Computed values

crystal; symmetry; theory; lightness in the CIE L*a*b* color space; a* (CIELAB colour); CIELAB yellow-blue coordinate b*; C* (CIELAB color)
Sc₄BSe₃; Cmmm; r2SCAN meta-GGA; 62; 5; 2; 6
SrSbS3; Pnma; r2SCAN meta-GGA; 59; 5; 0.00; 5
Sr2Ag4ZnAl3; P-4m2; r2SCAN meta-GGA; 88; -1; 3; 3
Bi₂Pd₈La; Immm; r2SCAN meta-GGA; 79; 4; 6; 7